First-principles data

compound; functional; interface distance d_int [Å]
Ta(110) on ZrSi2(001) (C49 structure); r2SCAN+rVV10; 2.15
Pt3Sn(111) on MgF2(101) (rutile structure); r2SCAN+rVV10; 2.49
Au(001) on SrMoO4(112) (scheelite structure); r2SCAN+rVV10; 1.63
Sb(0001)/HfO₂(110) (polar orthorhombic hafnia type); r2SCAN+rVV10; 2.61
Al(111)/zircon-structured HfSiO₄(100); r2SCAN+rVV10; 1.95
Pt(001)/ilmenite-structured ZnTiO₃(101̄4); r2SCAN+rVV10; 1.54
Re(0001)/HfO₂(101) (tetragonal zirconia type); r2SCAN+rVV10; 1.65
Rh(001) on Bi2O3(−101) (bismite structure); r2SCAN+rVV10; 1.98
CoAl(110)/TiO2-terminated cubic perovskite-structured SrTiO₃(001); r2SCAN+rVV10; 1.88
Ni(001)/TiO₂(001) (brookite type); r2SCAN+rVV10; 1.59
Zn(0001) on Y2O3(110) (bixbyite structure); r2SCAN+rVV10; 2.48
Mg(0001)/orthorhombic perovskite-structured LaScO₃(001); r2SCAN+rVV10; 1.70
Rh(111)/rock salt-structured NaCl(001); r2SCAN+rVV10; 2.76
Ca(111)/molybdenum disilicide-structured MoSi₂(001); r2SCAN+rVV10; 2.12
Pd(111)/β-YF3-structured YF₃(001); r2SCAN+rVV10; 2.26
Ga(010)/zircon-structured HfSiO₄(101); r2SCAN+rVV10; 2.46
Rh(111)/rock salt-structured BaO(001); r2SCAN+rVV10; 2.37
Cr(110) on YVO4(100) (zircon structure); r2SCAN+rVV10; 1.22
Mo(110) on SiC(110) (zinc blende structure); r2SCAN+rVV10; 1.95
Cu₃Au(111)/wurtzite-structured GaN(112̄0); r2SCAN+rVV10; 2.07
Hf(0001)/Co2Si-structured Ni₂Si(210); r2SCAN+rVV10; 2.00
TiAl(101) on Ta2O5(111) (B-type pentoxide structure); r2SCAN+rVV10; 1.39
Ir(001)/β-YF3-structured YF₃(010); r2SCAN+rVV10; 2.39
CuPd(110) on Ta2O5(111) (B-type pentoxide structure); r2SCAN+rVV10; 1.79